We ran DFT-r2SCAN on a Ga atom (bonded to 4 O; 3.14 Å from the defect) at interstitial H (charge +1; as a hydroxyl; nearest metals In at 2.5 Å, In at 2.7 Å, Ga at 2.7 Å, Ga at 2.9 Å and In at 3.1 Å) in amorphous InGaZnO4 (remark: not checked against measurements; a learned potential made the glass; without the cell's charged background, about 0.2 eV higher per unit of positive charge; with the core hole its sign may differ) and found that its initial-state Ga 1s binding energy relative to the average for gallium in the defect-free film is -0.01 eV and its Ga 1s BE shift (initial state only, same atom, defective minus pristine) is 0.09 eV.